Simulation summary

a shorted capacitor of polar (Pca21) Hf0.5Zr0.5O2 (001) between IrAl(110) electrodes, 8 cation planes thick, ordered alloy, CsCl-type IrAl strained to fit the film, abrupt single-domain model, polarization counted from cubic fluorite, polarized from bottom to top, with one O vacancy in the outermost layer at the top interface, one per 79 Å², neutral cell by LDA on r2SCAN+rVV10 geometries (remark: not checked against measurements) -> energy of vacancy formation (uncorrected, O2 reservoir at 0 K) 4.12 eV
Mo/o-Hf0.5Zr0.5O2/Mo stack in short circuit ((001)-oriented Pca2_1 film, (110)-oriented metal), 8 cation planes thick, ordered alloy, bcc Mo strained to fit the film, abrupt single-domain model, polarization counted from cubic fluorite, polarized from bottom to top, with one O vacancy between cation planes 2 and 3 from the bottom, on a site that is threefold in the bulk, one per 79 Å², neutral cell by LDA on r2SCAN+rVV10 geometries (remark: not checked against measurements) -> energy of vacancy formation (uncorrected, O2 reservoir at 0 K) 6.50 eV
Ru/o-HfO2/Ru stack in short circuit ((111)-oriented Pca2_1 film, (0001)-oriented metal), 6 cation planes thick, hcp Ru strained to fit the film, abrupt single-domain model, polarization counted from cubic fluorite, polarized from bottom to top, with one O vacancy in the outermost layer at the bottom interface, one per 45 Å², neutral cell by r2SCAN+rVV10 (remark: not checked against measurements) -> energy of vacancy formation (uncorrected, O2 reservoir at 0 K) 3.88 eV, number of electrons donated by the defect to the bottom electrode's own atoms (Bader analysis) 0.87, defect-to-top-electrode electron transfer (Bader, electrode atoms only) 0.01
(001)-oriented polar orthorhombic Hf0.5Zr0.5O2 (space group Pca2_1) between short-circuited titanium-terminated TiN(111) electrodes, 8 cation planes thick, ordered alloy, rock-salt TiN strained to fit the film, abrupt single-domain model, polarization counted from cubic fluorite, polarized from bottom to top, with one O vacancy between cation planes 1 and 2 from the bottom, on a site that is threefold in the bulk, one per 79 Å², neutral cell by PBEsol with a finer k-mesh on r2SCAN+rVV10 geometries (remark: not checked against measurements; the film became distorted at an interface) -> energy of vacancy formation (uncorrected, O2 reservoir at 0 K) 5.89 eV
Rh(111)/Pca2_1-Hf0.5Zr0.5O2(111)/Rh(111) junction in short circuit, 6 cation planes thick, ordered alloy, fcc Rh strained to fit the film, abrupt single-domain model, polarization counted from cubic fluorite, polarized from bottom to top, with one O vacancy just under cation plane 2 from the bottom (by its place in the cubic fluorite), on a site that is fourfold in the bulk, one per 45 Å², neutral cell by PBEsol on r2SCAN+rVV10 geometries (remark: not checked against measurements; the defect is spread over several sites) -> energy of vacancy formation (uncorrected, O2 reservoir at 0 K) 4.44 eV
short-circuited RuAl(110)/Hf0.5Zr0.5O2(001)/RuAl(110) capacitor with a ferroelectric Pca2_1 film, 8 cation planes thick, ordered alloy, CsCl-type RuAl strained to fit the film, abrupt single-domain model, polarization counted from cubic fluorite, polarized from bottom to top, with one O vacancy in the outermost layer at the bottom interface, one per 79 Å², neutral cell by spin-polarized r2SCAN+rVV10 on geometries relaxed without spin (remark: not checked against measurements) -> energy of vacancy formation (uncorrected, O2 reservoir at 0 K) 3.96 eV
a shorted capacitor of polar (Pca21) Hf0.5Zr0.5O2 (001) between RhAl(110) electrodes, 8 cation planes thick, ordered alloy, CsCl-type RhAl strained to fit the film, abrupt single-domain model, polarization counted from cubic fluorite, polarized from bottom to top, with one O vacancy in the outermost layer at the bottom interface, one per 79 Å², neutral cell by PBEsol on r2SCAN+rVV10 geometries (remark: not checked against measurements) -> energy of vacancy formation (uncorrected, O2 reservoir at 0 K) 3.19 eV
(001)-oriented polar orthorhombic Hf0.5Zr0.5O2 (space group Pca2_1) between short-circuited tantalum-terminated TaN(111) electrodes, 8 cation planes thick, ordered alloy, rock-salt TaN strained to fit the film, abrupt single-domain model, polarization counted from cubic fluorite, polarized from bottom to top, with one O vacancy in the outermost layer at the bottom interface, one per 79 Å², neutral cell by spin-polarized r2SCAN+rVV10 on geometries relaxed without spin (remark: not checked against measurements; an electrode reconstructed; includes a change in the film far from the defect; includes the electrode's rearranging) -> energy of vacancy formation (uncorrected, O2 reservoir at 0 K) 5.12 eV
Ru/o-Hf0.5Zr0.5O2/Ru stack in short circuit ((111)-oriented Pca2_1 film, (0001)-oriented metal), 6 cation planes thick, ordered alloy, hcp Ru strained to fit the film, abrupt single-domain model, polarization counted from cubic fluorite, polarized from bottom to top, with one O vacancy in the outermost layer at the bottom interface, one per 45 Å², neutral cell by LDA on r2SCAN+rVV10 geometries (remark: not checked against measurements) -> energy of vacancy formation (uncorrected, O2 reservoir at 0 K) 3.91 eV
MFM capacitor at 0 V (ferroelectric: Pca21 Hf0.5Zr0.5O2 (001), both electrodes: Si-terminated MoSi2 (001)), 8 cation planes thick, ordered alloy, tetragonal MoSi2 strained to fit the film, abrupt single-domain model, polarization counted from cubic fluorite, polarized from bottom to top, with one O vacancy in the outermost layer at the bottom interface, one per 53 Å², neutral cell by PBEsol on r2SCAN+rVV10 geometries (remark: not checked against measurements) -> energy of vacancy formation (uncorrected, O2 reservoir at 0 K) 3.94 eV
Pt/o-Hf0.5Zr0.5O2/Pt stack in short circuit ((001)-oriented Pca2_1 film, (110)-oriented metal), 8 cation planes thick, ordered alloy, fcc Pt strained to fit the film, abrupt single-domain model, polarization counted from cubic fluorite, polarized from bottom to top, with one O vacancy in the outermost layer at the bottom interface, one per 79 Å², neutral cell by PBEsol on r2SCAN+rVV10 geometries (remark: not checked against measurements; the electrode is strained by up to 5.7%; an electrode reconstructed) -> energy of vacancy formation (uncorrected, O2 reservoir at 0 K) 2.51 eV
a shorted capacitor of polar (Pca21) Hf0.5Zr0.5O2 (001) between O-ended IrO2(100) electrodes, 8 cation planes thick, ordered alloy, rutile IrO2 strained to fit the film, abrupt single-domain model, polarization counted from cubic fluorite, polarized from bottom to top, with one O vacancy in the outermost layer at the top interface, one per 79 Å², neutral cell by PBEsol with a finer k-mesh on r2SCAN+rVV10 geometries (remark: not checked against measurements; the film became distorted at an interface) -> energy of vacancy formation (uncorrected, O2 reservoir at 0 K) 3.05 eV
Ir/o-Hf0.5Zr0.5O2/Ir stack in short circuit ((001)-oriented Pca2_1 film, (110)-oriented metal), 8 cation planes thick, ordered alloy, fcc Ir strained to fit the film, abrupt single-domain model, polarization counted from cubic fluorite, polarized from bottom to top, with one O vacancy in the outermost layer at the bottom interface, one per 79 Å², neutral cell by r2SCAN+rVV10 (remark: not checked against measurements) -> energy of vacancy formation (uncorrected, O2 reservoir at 0 K) 3.41 eV, number of electrons donated by the defect to the bottom electrode's own atoms (Bader analysis) 0.83, defect-to-top-electrode electron transfer (Bader, electrode atoms only) 0.02